First-principles data

| Compound | Symmetry | System | Functional | Remark | Result |
|---|---|---|---|---|---|
| GaP (gallium phosphide) | - | (110) surface slab, approximately 12 Å thick | DFT (PBE) | - | E<sub>vac</sub> − E<sub>CBM</sub> 4.12 eV |
| W3ZrS8 | P-6m2 | Bi substituting for S (site 1 of 4), 1 in 24 | PBE+D3(BJ) | - | density of states N(E) averaged over approximately E<sub>F</sub> ± 0.4 eV 0.268 states/eV per atom |
| BiSbSeTe<sub>2</sub> | R3m, #160 | two-dimensional crystal, 2-layer stack | PBE+D3 | doubtful | ionization potential 4.97 eV |
| Sc<sub>2</sub>AlInN<sub>4</sub> | Cm, #8 | (010) surface, t<sub>film</sub> = 7.8 Å | DFT (PBEsol) | - | mean nearest-neighbor separation 2.049 angstrom; geometric slab thickness excluding atomic radii 6.416 angstrom; shortest nearest-neighbor distance 1.859 angstrom |